Calculated properties

Crystal & Case & Functional & Remark & E$_{seg}$ vs. substitutional solute in bulk Au (E$_{seg}$ < 0: segregation favored) [eV] \\
\hline
Bi segregated at the Σ9 (221)[1-10] symmetric tilt grain boundary in fcc Au & substitutional at an Au site 1.8 Å from the GB plane, one solute per 0.77 nm² & r2SCAN & this method missed its lab check & -0.32 \\